PET-OMat-S (machine-learned potential) run on B2CLuNi2 (No. 139), (110) in-plane biaxial strain of +0.5% finished: energy relative to the unstrained cell = 0.638 meV/atom, mean in-plane stress, positive in tension = 1.953 GPa
revPBE run on BGaP2 (No. 156), uniaxially strained by +1% along [0001] finished: energy relative to the unstrained cell = 1.337 meV/atom, uniaxial stress, positive in tension = 2.638 GPa
PBE+D3(BJ) run on Hf2ZrTiS8 (P2/m), +4.5% uniaxial strain along [010] finished: energy relative to the unstrained cell = 16.40 meV/atom, uniaxial stress, positive in tension = 5.419 GPa
PET-OMAD-S+D3(BJ) (machine-learned potential) run on LaO3Y (No. 156), uniaxially strained by +2% along [11-20] finished: energy relative to the unstrained cell = 2.217 meV/atom, uniaxial stress, positive in tension = 2.730 GPa
DFT (r2SCAN) run on Br3CsCu2 (No. 63), (001) in-plane biaxial strain of -3.6% (remark: doubtful: it relaxed to a cell whose proportions differ from the given one's by over 8%) finished: energy relative to the unstrained cell = 0.964 meV/atom, mean in-plane stress, positive in tension = 0.180 GPa
DFT-PBEsol run on C2HfSi (No. 160), (0001) in-plane biaxial strain of +2% finished: energy relative to the unstrained cell = 10.40 meV/atom, mean in-plane stress, positive in tension = 6.237 GPa
PET-OMAD-S (machine-learned potential) run on HfZr2CN2 (P3m1), -2% biaxial strain in the (11-20) plane finished: energy relative to the unstrained cell = 14.73 meV/atom, mean in-plane stress, positive in tension = -10.24 GPa
DFT-PBE run on AuITe2 (No. 51), uniaxial ε_[001] = +1.5%, ε⊥ = 0 finished: energy relative to the unstrained cell = 1.025 meV/atom, uniaxial stress, positive in tension = 0.671 GPa
GFN1-xTB (tight binding) run on ordered AlP0.5As0.5 (No. 160), +2.4% shear deformation between [0001] and [1-100] finished: energy relative to the unstrained cell = 1.083 meV/atom, shear stress = 0.666 GPa
DFT-PBEsol run on AlAs6Ga4In (No. 156), uniaxially strained by -0.5% along [0001] finished: energy relative to the unstrained cell = 0.266 meV/atom, uniaxial stress, positive in tension = -0.670 GPa
PET-OMat-S+D3(BJ) (machine-learned potential) run on ordered GaTe0.25Se0.75 (No. 156), (0001) in-plane biaxial strain of +0.5% finished: energy relative to the unstrained cell = 0.406 meV/atom, mean in-plane stress, positive in tension = 0.498 GPa
EAM (force field) run on CoCuNi (No. 44), (100) in-plane biaxial strain of +1.5% finished: energy relative to the unstrained cell = 4.640 meV/atom, mean in-plane stress, positive in tension = 4.265 GPa
PET-MAD-S 1.6+D3(BJ) (machine-learned potential) run on Cd2ZnS2Se (Imm2), -2.4% uniaxial strain along [010] finished: energy relative to the unstrained cell = 2.406 meV/atom, uniaxial stress, positive in tension = -1.361 GPa
DFT-PBEsol run on chalcopyrite N2NaP (No. 122), -2.4% biaxial strain in (001), no Poisson relaxation finished: energy relative to the unstrained cell = 14.20 meV/atom, mean in-plane stress, positive in tension = -8.994 GPa
DFT-PBE run on InGa6Sb7 (R3m), -1% uniaxial strain along [11-20] finished: energy relative to the unstrained cell = 0.656 meV/atom, uniaxial stress, positive in tension = -0.665 GPa
AM05 run on rock-salt HLi, (001) in-plane biaxial strain of -1% finished: energy relative to the unstrained cell = 0.512 meV/atom, mean in-plane stress, positive in tension = -1.024 GPa
MACE-MPA-0+D3(BJ) (machine-learned potential) run on ordered Hf0.5Zr0.5Cl4 (No. 3), (100) in-plane biaxial strain of +2% finished: energy relative to the unstrained cell = 1.567 meV/atom, mean in-plane stress, positive in tension = 0.407 GPa
MACE-MPA-0 (machine-learned potential) run on ordered In0.6Al0.4P (No. 160), +2.4% biaxial strain in (0001), no Poisson relaxation finished: energy relative to the unstrained cell = 15.80 meV/atom, mean in-plane stress, positive in tension = 4.131 GPa
PBE+D3(BJ) run on ordered AlSe0.75S0.25 (No. 156), uniaxially strained by -1% along [11-20] finished: energy relative to the unstrained cell = 0.717 meV/atom, uniaxial stress, positive in tension = -0.911 GPa
optB88-vdW run on LaO4Ta (No. 119), uniaxially strained by -0.5% along [110] finished: energy relative to the unstrained cell = 0.115 meV/atom, uniaxial stress, positive in tension = -0.451 GPa
non-SCC DFTB (tight binding) run on α-quartz O2Si (No. 154), (0001) in-plane biaxial strain of -0.8% finished: energy relative to the unstrained cell = 0.381 meV/atom, mean in-plane stress, positive in tension = -0.628 GPa
MACE-MPA-0 (machine-learned potential) run on ordered Co2Hf0.5Zr0.5Si2 (No. 12), +2% biaxial strain in (010), no Poisson relaxation finished: energy relative to the unstrained cell = 14.16 meV/atom, mean in-plane stress, positive in tension = 7.927 GPa
PET-OMat-S (machine-learned potential) run on Al4Co2RhRu (No. 25), uniaxial ε_[010] = +1.6%, ε⊥ = 0 finished: energy relative to the unstrained cell = 3.226 meV/atom, uniaxial stress, positive in tension = 5.050 GPa
MACE-MPA-0+D3(BJ) (machine-learned potential) run on berndtite (S2Sn) (No. 164), (0001) in-plane biaxial strain of +1.6% finished: energy relative to the unstrained cell = 6.116 meV/atom, mean in-plane stress, positive in tension = 2.661 GPa
DFT-PBE run on Ge2Si2Ti3V (No. 47), (001) in-plane biaxial strain of -1.6% finished: energy relative to the unstrained cell = 3.184 meV/atom, mean in-plane stress, positive in tension = -2.154 GPa
DFT-PBEsol run on AlInGa2O6 (P-3m1), -1.5% biaxial strain in the (10-10) plane (remark: doubtful: it includes the strain energy of another functional's geometry) finished: energy relative to the unstrained cell = 0.418 meV/atom
PET-OMat-S (machine-learned potential) run on AsPtSr (No. 194), uniaxially strained by -3.6% along [1-100] finished: energy relative to the unstrained cell = 7.015 meV/atom, uniaxial stress, positive in tension = -2.674 GPa
DFT-PBE run on zinc-blende CdTe, (111) in-plane biaxial strain of +1% finished: energy relative to the unstrained cell = 1.224 meV/atom, mean in-plane stress, positive in tension = 0.642 GPa
PBE+D3(BJ) run on ordered BiSbS1.5Te1.5 (No. 8), uniaxial ε_[010] = +1.5%, ε⊥ = 0 finished: energy relative to the unstrained cell = 1.559 meV/atom, uniaxial stress, positive in tension = 1.177 GPa
DFT (r2SCAN) run on PdPtTe4 (No. 14), uniaxial ε_[001] = +2.4%, ε⊥ = 0 finished: energy relative to the unstrained cell = 5.038 meV/atom, uniaxial stress, positive in tension = 2.624 GPa
DFT-PBEsol run on Al3As6Ga2In (No. 8), (001) in-plane biaxial strain of -1.5% finished: energy relative to the unstrained cell = 5.250 meV/atom, mean in-plane stress, positive in tension = -2.361 GPa
PBE+D3(BJ) run on ordered MoS0.5Se1.5 (No. 164), (0001) in-plane biaxial strain of +0.8% finished: energy relative to the unstrained cell = 1.607 meV/atom, mean in-plane stress, positive in tension = 1.824 GPa